First-principles data

## AgInO(AsO4) [P21/m, #11]
r²SCAN+rVV10 results
magnetization M: 0.0 μB per atom

## FeBe3H4(310) surface [P-43m, #215], no spin
GGA-PBEsol results
E_surf: 0.9 J/m²

## Fe2O3 [Imma, #74]
r²SCAN+U results
density ρ: 4.77 g/cm³
energy relative to competing phases: 78 meV/atom
experimental value: Fe2O3 (R-3c): density = 5.1 g/cm³ (293 K)

## BaAlSn3 [Cm]
r²SCAN results
volume: 31 Å^3/atom

## Ba6Ni3Sc2IrO18 [R-3m, #166]
r²SCAN+U results
site magnetic moment (max.): 1.10 μ_B
net magnetization: 0.00 T
E(lowest non-FM order) − E(FM): -60 meV per magnetic atom

## Fe2GeO5 [Pmc21]
HSE results
site magnetic moment (max.): 3.72 μ_B
net magnetization: 0.00 T
E(lowest non-FM order) − E(FM): -259 meV per magnetic atom

## Y2ZnNiSe5 [P-4m2, #115]
r²SCAN+rVV10 results
magnetization M: 0.0 μB per atom

## CsPO3 [Pbcm]
r²SCAN0 results
volume: 21 Å^3/atom

## Li2C2O4·10H2O [P-1, #2]
r²SCAN+rVV10 results
G: 10 GPa
modulus of elasticity in tension: 26 GPa

## Gd3Ni2Pb [I4cm, #108]
r²SCAN results
density ρ: 9.57 g/cm³
energy relative to competing phases: 82 meV/atom
E_coh per atom: 4.44 eV per atom
electronic density of states at the Fermi level N(EF): 0.67 per eV per atom

## Fe21Ga7O40 [P1, #1]
r²SCAN+U results
G: 70 GPa
modulus of elasticity in tension: 187 GPa

## LaNiRhAl5 [Imm2, #44]
r²SCAN results
density ρ: 5.11 g/cm³
energy relative to competing phases: 17 meV/atom
E_coh per atom: 4.74 eV per atom
electronic density of states at the Fermi level N(EF): 0.32 per eV per atom

## Ta2MoO7 [Cm]
r²SCAN+U results
remark: the magnetic order is undecided
magnetization M: 0.1 μB per atom

## Mg3Sn [I4/mmm, #139]
r²SCAN results
density ρ: 3.55 g/cm³
E_coh per atom: 2.21 eV per atom
electronic density of states at the Fermi level N(EF): 0.336 per eV per atom

## Zr3Os3BeSi2 [P-62m], (10-11) surface
r²SCAN results
E_surf: 2.7 J/m²

## ZnGa2ZrN4 [P3m1], no spin
r²SCAN results
computed direct band gap: 2.46 eV